Computed values

| Compound | Space group | experiment | Theory | Calculated smallest direct gap [eV] |
|---|---|---|---|---|
| Sr2Zn3As2O2 | I4/mmm | - | HSE06 | 1.571 |
| rocksalt RbCl | - | band gap 8.3 eV | GW (G₀W₀@PBE) | 7.843 |